Q: What does DFT (r2SCAN) give for a dilute Ca solute in CaSc8In23 (P4/mmm) (remark: with the Ca on Sc)?
A: The dopant heat of solution ΔH_sol is -1.47 eV, the dopant solution energy at the solubility limit is 0.24 eV, the solute misfit volume ΔV is 9.9 Å^3 and the solute-vacancy binding energy is -0.03 eV.